Ag5 Nb1 Sn2 in Pmm2
functional: DFT-LDA
D(E) averaged from about 0.2 eV below to about 0.2 eV above EF: 0.546 states/eV per atom

C3 Si5 in Cm, (001) biaxial strain, ε = -2.4%
functional: GFN1-xTB (tight binding)
D(E) averaged from about 0.2 eV below to about 0.2 eV above EF: 0.081 states/eV per atom
E(ε) − E(0): 14.12 meV atom⁻¹
average in-plane normal stress (+ tensile, − compressive): -6.553 GPa

SrVS3 in P63/mmc, on the lattice of BaVS3
functional: GGA-PBE
D(E) averaged from about 0.2 eV below to about 0.2 eV above EF: 0.718 states/eV per atom
spin polarization ratio near the Fermi energy: 80.41 %
max. atomic spin moment ms: 0.790 μB

LaPd2As2 in P4/mmm
functional: GGA-PBE
D(E) averaged from about 0.2 eV below to about 0.2 eV above EF: 0.385 states/eV per atom

Cd7 Pb1 in P4/mmm
functional: MS2
D(E) averaged from about 0.2 eV below to about 0.2 eV above EF: 0.377 states/eV per atom

CdGeSe3, sheet
functional: r²SCAN
D(E) averaged from about 0.2 eV below to about 0.2 eV above EF: 0.413 states/eV per atom

Co3 Fe1 in Pm-3m
functional: GGA-PBE
D(E) averaged from about 0.2 eV below to about 0.2 eV above EF: 1.046 states/eV per atom
spin polarization ratio near the Fermi energy: -55.73 %
max. atomic spin moment ms: 2.554 μB

Al2 C1 N1 Ti4 in P-3m1
functional: r²SCAN
D(E) averaged from about 0.2 eV below to about 0.2 eV above EF: 0.444 states/eV per atom

S1 Se1 V1 in P3m1
functional: PBE+D3(BJ)
remark: doubtful
D(E) averaged from about 0.2 eV below to about 0.2 eV above EF: 0.652 states/eV per atom
max. atomic spin moment ms: 0.470 μB

B1 In1 N1 Sb1 in Pmm2
functional: GGA-PBE
D(E) averaged from about 0.2 eV below to about 0.2 eV above EF: 0.250 states/eV per atom
average Fermi velocity: 7.381 10⁵ m/s

α-titanium in P63/mmc, +2.25% strain applied along the [0001] axis
functional: GGA-PBEsol
D(E) averaged from about 0.2 eV below to about 0.2 eV above EF: 1.085 states/eV per atom
average Fermi velocity: 2.696 10⁵ m/s
E(ε) − E(0): 3.895 meV atom⁻¹
uniaxial stress σ (positive in tension): 3.321 GPa

TiAl in P4/nmm, +3% uniaxial strain along [110]
functional: RPBE
D(E) averaged from about 0.2 eV below to about 0.2 eV above EF: 1.006 states/eV per atom
uniaxial stress σ (positive in tension): 1.695 GPa